[DFT-PBE] YSbF8 (space group C2/c): mass per unit volume = 3.27 g/cm³, formation energy with respect to competing phases = -13 meV atom⁻¹, cohesive energy = 4.58 eV per atom